formula, symmetry, system, theory, remark, result
TaNbN2, P-6m2, "(11-20) surface, 4.4 Å film", DFT-r2SCAN, -, electronic density of states near the Fermi level (within about 0.2 eV) 0.756 states/eV per atom
(11-20) NbSiC2 surface, P6_3mc, film thickness 6.4 Å, DFT-PBE, -, electronic density of states near the Fermi level (within about 0.2 eV) 0.322 states/eV per atom
BeHg2Zn, P2_1, -, PBE+D3(BJ), -, electronic density of states near the Fermi level (within about 0.2 eV) 0.272 states/eV per atom
(0001) TaGeSi surface, P3_212, film thickness 13.3 Å, DFT-PBE, -, electronic density of states near the Fermi level (within about 0.2 eV) 0.625 states/eV per atom
(001) rocksalt ZrN surface, Fm-3m, film thickness 4.6 Å, WC, -, electronic density of states near the Fermi level (within about 0.2 eV) 0.485 states/eV per atom
MnBi, P63/mmc, "(10-10) surface, 3.7 Å film", DFT-r2SCAN, -, electronic density of states near the Fermi level (within about 0.2 eV) 0.422 states/eV per atom; largest local magnetic moment (spin contribution) 3.850 Bohr magnetons
MgW, Cmmm, "(100) surface, 6.7 Å film", DFT (LDA), -, electronic density of states near the Fermi level (within about 0.2 eV) 0.965 states/eV per atom
LaSbTe, -, "(100) film, about 9 Å thick (on the ordered crystal's own axes), with P for the outermost Te", DFT-PBE, -, electronic density of states near the Fermi level (within about 0.2 eV) 0.622 states/eV per atom
(110) ordered CuIn0.5Al1.5 surface, Fmm2, film thickness 4.4 Å, PW91, doubtful, electronic density of states near the Fermi level (within about 0.2 eV) 0.401 states/eV per atom
Sn2Pb3Si3, P3m1, -, DFT-PBEsol, doubtful, electronic density of states near the Fermi level (within about 0.2 eV) 0.328 states/eV per atom
(001) Au3Cd2 surface, C2/m, film thickness 9.5 Å, DFT-PBEsol, "doubtful: the k-mesh, or the interpolation on it, may be too coarse", electronic density of states near the Fermi level (within about 0.2 eV) 0.306 states/eV per atom
Ag, -, "(0001) thin film, approx. thickness 7 Å, In instead of the outermost Ag", WC+SOC, doubtful, electronic density of states near the Fermi level (within about 0.2 eV) 0.309 states/eV per atom
K, Im-3m, "(001) surface, 5.2 Å film", DFT (LDA), doubtful, electronic density of states near the Fermi level (within about 0.2 eV) 0.845 states/eV per atom
(001) rocksalt HfN surface, Fm-3m, film thickness 4.5 Å, rev-vdW-DF2, -, electronic density of states near the Fermi level (within about 0.2 eV) 0.490 states/eV per atom
Ta2C, -, "(11-20) film, about 8 Å thick, with Nb for the outermost Ta", DFT-PBEsol, -, electronic density of states near the Fermi level (within about 0.2 eV) 0.807 states/eV per atom
Ge2Si, I4/mmm, "2D slab, 3 layers thick", DFT (LDA), doubtful, electronic density of states near the Fermi level (within about 0.2 eV) 0.382 states/eV per atom
VO2, -, "(100) thin film, approx. thickness 9 Å, S instead of the outermost O", DFT-PBE, -, electronic density of states near the Fermi level (within about 0.2 eV) 0.384 states/eV per atom; spin polarisation near the Fermi level 86.74 %; largest local magnetic moment (spin contribution) 1.039 Bohr magnetons
VOClBr, Imm2, "sheet, 2 layers", vdW-DF-C09, -, electronic density of states near the Fermi level (within about 0.2 eV) 0.439 states/eV per atom; spin polarisation near the Fermi level 99.86 %; largest local magnetic moment (spin contribution) 1.120 Bohr magnetons
(11-20) WSiC2 surface, P3m1, film thickness 4.6 Å, DFT-r2SCAN, -, electronic density of states near the Fermi level (within about 0.2 eV) 0.407 states/eV per atom
(001) Ta2CrSi6 surface, C222, film thickness 12.9 Å, DFT-PBE, doubtful, electronic density of states near the Fermi level (within about 0.2 eV) 0.595 states/eV per atom
HfCoNiSi2, I-4m2, -, DFT-r2SCAN, -, electronic density of states near the Fermi level (within about 0.2 eV) 0.716 states/eV per atom
PtGa, P213, "(001) surface, 5.0 Å film", DFT-r2SCAN, -, electronic density of states near the Fermi level (within about 0.2 eV) 0.427 states/eV per atom
Pt2STe, R3m, "sheet, 1 layer", DFT-PBE, -, electronic density of states near the Fermi level (within about 0.2 eV) 0.545 states/eV per atom
body-centered cubic W, -, -, r2SCAN+rVV10, -, electronic density of states near the Fermi level (within about 0.2 eV) 0.389 states/eV per atom; ⟨v_F⟩ 8.660 10⁵ m/s